Simulation summary

* Ir3Zn in P6_3/mmc, no. 194: r²SCAN shear modulus 70 GPa, Young's modulus 195 GPa
* ZrBi2 in Pnnm, no. 58: r²SCAN+rVV10 shear modulus 44 GPa, Young's modulus 111 GPa
* CaMg3Si4O12 in C2, no. 5: r²SCAN shear modulus 66 GPa, Young's modulus 164 GPa
* Sb4S3 in R-3m: r²SCAN+D4 shear modulus 19 GPa, Young's modulus 47 GPa
* Ho2Pt2Cd3 in Cmmm, no. 65: r²SCAN shear modulus 25 GPa, Young's modulus 68 GPa
* Er4Ni3Ir in Pmm2: r²SCAN shear modulus 30 GPa, Young's modulus 81 GPa
* Rb2W3O9(TeO3) in P31c, no. 159: r²SCAN+rVV10 shear modulus 31 GPa, Young's modulus 81 GPa
* Zn2Sn3O8 in P4_332, no. 212: r²SCAN shear modulus 52 GPa, Young's modulus 136 GPa
* Nb4SiTe4 in Pbam, no. 55: PBEsol shear modulus 16 GPa, Young's modulus 40 GPa
* Hf3ZrO in Cm, no. 8: r²SCAN shear modulus 64 GPa, Young's modulus 166 GPa
* Rb2TiSi3O9 in P63/m: r²SCAN shear modulus 56 GPa, Young's modulus 135 GPa
* RhCuGa2 in Fm-3m: r²SCAN shear modulus 26 GPa, Young's modulus 73 GPa
* Zr2Cu7 in C2/m, no. 12: r²SCAN shear modulus 52 GPa, Young's modulus 141 GPa
* BiThTe in P4/nmm: r²SCAN+rVV10 shear modulus 32 GPa, Young's modulus 83 GPa
* Ba2Ni3N2 in Aea2, no. 41: r²SCAN shear modulus 26 GPa, Young's modulus 71 GPa
* Ba2MgTiO5 in Ima2: r²SCAN+U shear modulus 47 GPa, Young's modulus 117 GPa
* V4O5(PO4)2 in P1, no. 1: r²SCAN+U shear modulus 74 GPa, Young's modulus 182 GPa
* MgPd2In3 in Cmcm, no. 63: r²SCAN shear modulus 40 GPa, Young's modulus 101 GPa
* Mg2Pb2AsP3 in C2, no. 5: r²SCAN+rVV10 shear modulus 23 GPa, Young's modulus 61 GPa
* Zn2GeO4 in Imma, no. 74: r²SCAN+U shear modulus 75 GPa, Young's modulus 198 GPa
* FeNiAs4 in P2/m, no. 10: r²SCAN shear modulus 85 GPa, Young's modulus 209 GPa
* HgCd2Te3 in Cmc2_1, no. 36: r²SCAN shear modulus 14 GPa, Young's modulus 37 GPa
* Th2N2Te in I4/mmm, no. 139: r²SCAN shear modulus 41 GPa, Young's modulus 107 GPa
* Cd3SiO5 in P4/nmm, no. 129: r²SCAN shear modulus 45 GPa, Young's modulus 121 GPa
* AlTa2O6 in P2_1/c, no. 14: r²SCAN shear modulus 125 GPa, Young's modulus 321 GPa
* Sc7Cu2Te2 in Imm2, no. 44: r²SCAN shear modulus 40 GPa, Young's modulus 101 GPa
* Mg2SnSiP4 in I-4, no. 82: r²SCAN shear modulus 33 GPa, Young's modulus 87 GPa
* MgMnCr4O8 in F-43m, no. 216: r²SCAN+U shear modulus 71 GPa, Young's modulus 188 GPa
* MgS2O7 in P-1, no. 2: r²SCAN shear modulus 21 GPa, Young's modulus 54 GPa
* HfCl in R-3m: r²SCAN+D4 shear modulus 17 GPa, Young's modulus 45 GPa
* Zn3BeS4 in P-43m, no. 215: r²SCAN shear modulus 42 GPa, Young's modulus 107 GPa
* K2Ti2O5 in C2/m, no. 12: r²SCAN shear modulus 33 GPa, Young's modulus 86 GPa